DFT results

| Crystal | Case | Method | Remark | HOMO offset relative to the polar orthorhombic Pca2_1 phase, with levels aligned at the anions [eV] | Anion-aligned conduction band edge, with the polar Pca21 phase's conduction band edge as zero [eV] |
|---|---|---|---|---|---|
| monoclinic P21/c polymorph of HfO2 doped with yttrium (6.25% of metal sites, each cation plane normal to the polar phase's b axis filled before the adjacent one is started) and compensated by oxygen vacancies (1.56% of oxygen sites) | stress-free, Hf30Y2O63 cell | HSE06 on r2SCAN+rVV10 geometries | not checked against measurements | 0.02 | 0.17 |
| vacancy-compensated Yb-doped Hf0.5Zr0.5O2 (monoclinic, P21/c) with 12.5% Yb on cation sites and 3.12% vacancies on O sites | stress-free, one quasi-random Hf14Zr14Yb4O62 cell | HSE06 on r2SCAN+rVV10 geometries | not checked against measurements; 4f levels left out | -0.02 | -0.26 |